First-principles data

The band of the bend of OH bonded to Si (mixed with the motion of the slab's own bonds; 4 modes per cell) on Si(100)-(2×1), with one OH and one H on each dimer, and every OH on the same side of the row (1.2 nm² cell) was studied in PBEsol (remark: not checked against measurements), where its integrated IR absorption intensity per cell, polarised along the surface normal equals 60 km/mol.

Within rev-vdW-DF2, the band of the symmetric N-C stretch of CH3 bonded to N (mixed with the rock of CH3 bonded to N; one mode per cell) at the reacting site after the step O-Hf(C5H5)(NMe2)2* → O-HfH(C5H5)(NMe2)* + MeN=CH2 (earlier: HfCp(NMe2)3 binds at O-H and loses NMe2 as HNMe2) on α-cristobalite SiO2(101) with 4.9 single silanols per nm² (1.6 nm² cell) (remark: not checked against measurements; the product may have lower forms) is found to have an integrated IR absorption intensity per cell, polarised along the surface normal of 13 km/mol.